First-principles data

compound, symmetry, theory, formation energy per atom [eV atom⁻¹]
WFe₂Pt, No. 119, r2SCAN meta-GGA, -0.02
Cs₂PtBr₂Cl₂, No. 25, r²SCAN+rVV10, -1.48
Y₂RuIr₃Si₄, No. 115, r2SCAN meta-GGA, -1.10
YCuAl3, I4mm, r2SCAN meta-GGA, -0.49
Pd₃Cu₂Ag₂, No. 12, r2SCAN meta-GGA, -0.06
Rb₃ScAs₂, No. 72, r²SCAN+rVV10, -0.85
K₂Na₂HgP₂, No. 166, r²SCAN+rVV10, -0.44
Y₃Co₄Ga₂, No. 12, r2SCAN meta-GGA, -0.31
Ni₃Pt, No. 25, r2SCAN meta-GGA, -0.01
Hf₂InP, No. 166, r2SCAN meta-GGA, -0.81
MgZn₂O₃, No. 164, r2SCAN meta-GGA, -2.01
Tl₂TeBr₆, No. 128, r²SCAN+rVV10, -0.68